First-principles data

r2SCAN+rVV10 with HSE06 band edges predicts that hexagonal Ta$_4$AlC$_3$ (0001) on tetragonal HgCdTe$_2$ (001) [zincblende (100)] (remark: this method failed a lab check: a barrier's change between two metals on one substrate) has an electron barrier of -0.40 eV and a hole barrier of 0.83 eV.
r²SCAN gives a crystalline Zr$_3$Nb/amorphous HfO$_2$ stack, interfacial oxygen 7 nm⁻² (remark: a learned potential made the glass; this method failed its lab check) an effective work function of 3.617 eV.
r2SCAN+rVV10 predicts that tetragonal Ga$_2$AsP (100) [zincblende (110)] grown on tetragonal Si$_3$Ge (112) [diamond structure (110)], lattice match 2 (remark: not checked against measurements) has a valence offset (film less substrate) of -0.30 eV and a conduction offset (film less substrate) of 0.63 eV.
HSE gives Ge in place of Si at the interface of CoSi2(111) on Si(111), type B (1.95×10¹⁴ per cm²) (remark: the contact is strongly strained; an idealized interface; the same calculation in r2SCAN failed its lab check) a segregation energy (from the interior of Si) of -0.05 eV, a segregation energy (from the interior of CoSi2) of -0.61 eV and a partition energy (inside CoSi2 less inside Si) of 0.56 eV.